Calculated properties

- amorphous In-Ga oxide (In:Ga = 1:5), Ga atom (bonded to 5 O; to 4 O without the defect; 3.57 Å from the defect) at an O vacancy with two H 3.9 and 4.1 Å away (charge 0; as two H on metals; the missing O was bonded to 3 Ga; the metals nearest to the vacant site are Ga at 2.1 Å, Ga at 2.1 Å, Ga at 2.8 Å, Ga at 2.9 Å and Ga at 2.9 Å): LAK on r²SCAN geometries (remark: such values missed their lab check; a learned potential made the glass; includes a lasting rearrangement of the glass) ⁷¹Ga quadrupole coupling C_Q (eQV_zz/h) -22.0 MHz
- ZB gallium monoarsenide, zirconium incorporated on the gallium sublattice, uncharged, spin magnetic moment 1 μ_B: HSE06 (partly with r²SCAN force constants) + T-matrix and Boltzmann transport (remark: the same calculation in r2SCAN missed its lab check; leaves out scattering by the defect's spin or reorientation; from a small supercell, whose images affect the defect strongly) κ_lat(300 K) at a defect concentration of 1×10¹⁷ cm⁻³ 45.9 W/m·K, lattice thermal conductivity (LTC) with 1 × 10^18 defects/cm^3 at T = 300 K 43.8 W/m·K, k_L (300 K, defect conc. 1e19 cm⁻³) 35.4 W/m·K, lattice thermal conductivity at 300 K for a defect concentration of 1 × 10²⁰ cm⁻³ 20.4 W/m·K, lattice thermal conductivity at 300 K for a defect concentration of 1 × 10²¹ cm⁻³ 7.97 W/m·K
- amorphous Ga-Zn oxide (Ga:Zn = 1:1), O atom (neighbours Zn at 1.88 Å (which has 4 O), Ga at 1.88 Å (4 O), Zn at 2.07 Å (3 O), Zn at 2.25 Å (4 O); 2.67 Å from the defect) at interstitial H (charge -1; as H on metal; nearest metals Zn at 1.6 Å, Zn at 1.8 Å, Ga at 2.9 Å, Zn at 3.2 Å and Zn at 3.3 Å): LAK ΔSCF on r²SCAN geometries (remark: not checked against measurements; a learned potential made the glass; usually not the lowest form at this charge; without the cell's charged background, about 0.2 eV higher per unit of positive charge) ΔBE(O 1s) relative to the O mean in the defect-free film -0.42 eV
- Nb₅B₆ (#65), (100) surface on top, [001] current flow, single-crystal, purely diffuse surfaces, a the shorter of the a and b axes: r²SCAN + a Boltzmann size-effect model (remark: not checked against measurements; its bulk resistivity comes from a calculation that missed its lab check) line resistivity at 295 K (5 nm CD, aspect ratio 1) 43.4 micro-ohm cm, line resistivity at 295 K (10 nm CD, aspect ratio 1) 28.5 micro-ohm cm, line resistivity at 295 K (20 nm CD, aspect ratio 1) 20.8 micro-ohm cm
- diamond cubic Si (Fd-3m), S on Si's site next to Sb on Si's site, charge 0, spin 1/2, about C3v symmetry, nucleus: Si with 4 Si at 2.35 to 2.37 Å, 3.75 Å from the atom with the most spin, mean of 6 alike: HSE06 hybrid DFT (remark: the cell is far too small for this state; the isotropic part lacks core polarization) smallest-magnitude principal value of the ²⁹Si hyperfine tensor -14.8 MHz, median-magnitude eigenvalue of A(²⁹Si) -15.9 MHz, silicon-29 hyperfine interaction along the principal axis of strongest coupling -17.6 MHz
- gas-phase ligand exchange Ir(hfac)(CO)2 + SiH2Cl2 → IrCl(CO)2 + SiH2ClOC(CF3)(CHC(CF3)(O)), hfac: hexafluoroacetylacetonate: ωB97M-V//ωB97X-D3(BJ) (remark: not checked against measurements) Δ_rH(298 K) 113.4 kJ/mol, Δ_rG(100 °C, 1 bar) 100.7 kJ/mol, Δ_rG(200 °C, 1 bar) 97.6 kJ/mol, Δ_rG(300 °C, 1 bar) 94.6 kJ/mol, Δ_rG(400 °C, 1 bar) 91.7 kJ/mol
- Cl-adsorbed In₀.₅Ga₀.₅As(110) (θ = 16.5 Cl/nm², initially adsorbate-free surface), removal of one surface atom as InCl3(g), 1.46 nm² supercell: RPBE//r²SCAN+rVV10 (remark: not checked against measurements; a rebuilt layer, which a real surface needn't reach; an upper bound; the alloy is an ordered stand-in) ΔE_rem (minimum over sites found, any ligands supplied by the surface) 0.06 eV
- single Sc atom on free-standing ML 1H-MoSe₂ with one empty Se column: r²SCAN+rVV10 (remark: not checked against measurements; leaving the opening costs more) permeation barrier across the sheet, referenced to the landing site 2.16 eV
- S-doped GaSb (F-43m, 2.7×10²⁰ cm⁻³, 1.56% of Sb sites substituted), ordered doping with neutral centers, lattice parameters constrained to undoped r2SCAN+rVV10 values, excluding spin-orbit coupling: TASK on r²SCAN geometries (remark: not checked against measurements) Fermi level position above the conduction band edge of the undoped host in the rigid-band approximation (RBA) at the same electron count 0.431 eV, rigid-band DOS at E_F of the host at the same n-type carrier concentration 2e+21 per eV per cm³
- reaction AlH₃(N(CH₃)₃)* → AlH₂(N(CH₃)₃)* + H* on an iridium (111) surface precovered with 6.8 Cl nm⁻², supercell area of 1.03 nm²: harmonic transition-state theory on optB88-vdW//rev-vdW-DF2 (remark: the same calculation in rev-vdW-DF2 missed its lab check on clean surfaces' barriers; an adsorbed state may be short-lived; it may split as it lands; the saddle has no imaginary mode on a rigid slab; may be too fast, as any rise to the separated fragments isn't counted) log10(k_f/s⁻¹) at 200 °C 10.8, log10(k_f/s⁻¹) at 300 °C 11.1, log10(k_f/s⁻¹) at 400 °C 11.3
- neutral aqueous hydrolysis of MoO₂(OH)–OMoO₂OH (a cluster mimicking MoO₃) at the Mo–O bond, hydrolysis in pure water, 3 additional explicit water molecules: ωB97M-V/SMD//B3LYP-D4 (remark: this method missed its lab check; includes the metal's uptake of water; the metal may hold too few waters; forms with a further bridge, which can be much lower, were left out) free energy of the pre-reaction complex with respect to the isolated reactants at 25 °C -10.8 kJ/mol, ΔG of the product complex vs. separated reactants (25 °C) 13.8 kJ/mol
- wurtzite GaN (P63mc), Zn on Ga's site next to interstitial F, charge -1, spin 1/2, about Cs symmetry, nucleus: Ga with 4 N at 1.95 to 1.96 Å, 2.68 Å from the atom with the most spin: HSE06 hybrid DFT (remark: the isotropic part lacks core polarization) gallium-69 hyperfine parameter along the principal axis of weakest coupling -26.0 MHz, middle principal value of A(⁶⁹Ga) by magnitude -27.8 MHz, largest-magnitude principal value of the ⁶⁹Ga hyperfine tensor -28.8 MHz